tetragonal ordered Sr₂AlTa₀.₅Nb₀.₅O₆ [I4/mmm]
functional: r2SCAN+rVV10
remark: doubtful: it includes the strain energy of another functional's geometry
formation energy referenced to the P4/mmm phases of Sr₂AlNbO₆ and Sr₂AlTaO₆: 0.111 meV atom⁻¹